First-principles data

Compound, Symmetry, Case, Theory, Result
Mg₃Cu₂ (3 1 0) surface, "P4₁32, No. 213", -, DFT (r2SCAN), r2SCAN-calculated energy of nondissociative adsorption of H₂ -0.15 eV
GeSi₂O₆, "P3₂, No. 145", -, DFT (r2SCAN), magnetic moment per atom 0.00 Bohr magnetons per atom
Tl₄Cu₅Sc₉S₁₈ (0001) surface, "P31m, No. 157", -, r²SCAN+rVV10, surface energy σ 0.19 J/m2
Zn₈Be₈Ge₁₆PN₃₁, "P1, No. 1", -, B3LYP, magnetic moment per atom 0.00 Bohr magnetons per atom
CsRbLa₂Th₂Ti₂O₁₂, "Pmma, No. 51", -, DFT (r2SCAN), incompressibility 76 GPa
NaGaTaN₃, "P6₃mc, No. 186", -, DFT (r2SCAN), formation enthalpy -0.89 eV atom⁻¹
CaAl2Se4, I-4, -, hybrid DFT (HSE06), computed E_gap 4.04 eV
LaAcO₂S, "P3m1, No. 156", -, r²SCAN+rVV10, donor level depth EC − ED (hydrogenic model) 60.9 meV; donor Bohr radius 7.9 angstrom; static dielectric constant for point-charge screening 15.0
BaCu2Te2, Pnma, -, HSE06 with spin-orbit coupling, offset of the lowest direct bandgap above the fundamental bandgap (HSE06 hybrid functional with spin–orbit interaction) 0.00 eV; HSE06 energy gap without minus with spin-orbit interaction 0.19 eV
NaAs₄S₆Br, "C2/m, No. 12", -, HSE06+D3, computed minimum direct energy gap 2.41 eV; computed band gap with SOC 2.17 eV; crystallographic density Dx 3.40 g/cm3; decomposition energy (negative if stable) 78 meV atom⁻¹
PbZr2GeO8, I-42m, -, hybrid DFT (HSE06), computed E_gap 2.63 eV
Zn₃B₇As₂N₇, "P3, No. 143", -, hybrid DFT (HSE06), computed minimum direct energy gap 3.65 eV; computed band gap with SOC 3.51 eV
CsTi₅O₈, "Pm, No. 6", -, DFT (r2SCAN), crystallographic density Dx 4.57 g/cm3; decomposition energy (negative if stable) 26 meV atom⁻¹; cohesive energy 6.35 eV atom⁻¹
Ni₁₆Pt₁₆Ge₆Si₂₄BAs (0 0 1) surface, "P1, No. 1", slab: large, RPBE, "H₂O adsorption energy using the revised PBE functional of Hammer, Hansen and Nørskov -0.20 eV; NH₃ adsorption energy using the revised PBE functional of Hammer, Hansen and Nørskov -0.94 eV; E_ads(H₂O) − E_ads(NH₃) (RPBE) 0.74 eV"
silver cobalt oxide (AgCoO₂), "P6₃/mmc, No. 194", "(101̄0) surface, non-spin-polarized", r²SCAN+U+rVV10, surface energy σ 1.60 J/m2
KYTiSnO₆, "P2₁/c, No. 14", -, r²SCAN+rVV10, magnetic moment per atom 0.00 Bohr magnetons per atom
Ba₂InN, "Cmcm, No. 63", -, r²SCAN+rVV10, volume 29.5 Å3/atom
Ti₄MoSe₄, "I4/m, No. 87", -, DFT (r2SCAN), magnetic moment per atom 0.00 Bohr magnetons per atom
Ni2Pd4GaSi5, Pmc21, -, DFT (r2SCAN), shear modulus μ 65 GPa; Young's modulus 172 GPa
In₉Sn₇PTe₁₅, "R3̄m, No. 166", -, r²SCAN+rVV10, shear modulus μ 17 GPa; Young's modulus 46 GPa
YBi₂ScO₈, "P2/c, No. 13", -, r²SCAN+rVV10, incompressibility 97 GPa
Cs2AgAlF6, Fm-3m, -, hybrid DFT (HSE06), magnetic moment per atom 0.00 Bohr magnetons per atom
yttrium oxyfluoride (YOF), "Pnma, No. 62", -, DFT (r2SCAN), magnetic moment per atom 0.00 Bohr magnetons per atom
In₃OTe (1 0 0) surface, "Pm3̄m, No. 221", -, r²SCAN+rVV10, surface energy σ 0.07 J/m2